| crystal | space group | system | theory | result |
|---|---|---|---|---|
| Ni2Fe5Mn | I4/mmm | - | PBEsol+DMFT | max. long-lived d moment (PM state) 2.843 Bohr magnetons; largest instantaneous d-electron local moment 3.229 Bohr magnetons |
| SiP2O6F2 | P-3 | +1.5% biaxial strain in the (0001) plane, other dimensions held | HSE06+D3 | electron effective mass 0.54 m_e |